Crystal	Symmetry	System	Functional	Remark	Result
Rh3NiAl6	P3m1	-	DFT-LDA	-	density of states within about 0.4 eV of the Fermi level 0.467 states/eV per atom
CaAu3Al7	R-3c, #167	neutral Ca vacancy, 44-atom supercell, elemental reference states	SG4	doubtful: it includes the strain energy of another functional's geometry	formation energy 3.3 eV